{"compound": "gaseous GaMe2⁻", "system": "singlet, anion of: dimethylgallium", "method": "ωB97X-D3(BJ)", "ZPVE [eV]": 1.844}
{"compound": "gaseous TaCl3(NEtMe)⁻", "system": "singlet, anion of: trichloro(ethylmethylamido)tantalum", "method": "ωB97X-D3(BJ)", "remark": "a ground state's spin is unsure", "ZPVE [eV]": 3.082}